Calculated properties

* c-indium oxide, Nb substitutional on In (Nb_In), charge +2, on the In site with 6 O at 2.13 to 2.23 Å, atom: In with 6 O at 2.15 to 2.32 Å, 3.4 Å from the defect: PBEsol ΔSCF on r2SCAN geometries (remark: such values missed their lab check, which had only other elements) In 3d core-level shift relative to the same site in the perfect crystal 0.79 eV, In 3d core-level shift with respect to the site-averaged pristine bulk value 0.75 eV